Simulation summary

When a thin (0001)-oriented layer of NiPd3 (thickness ≈ 9 Å) is calculated with LDA, the near-Fermi-level density of states (DOS, window half-width ≈ 0.2 eV) is 1.967 states/eV per atom, the spin polarisation of the electronic states near the Fermi level is -62.94 % and the maximum spin magnetic moment on a single atom is 0.919 μ_B.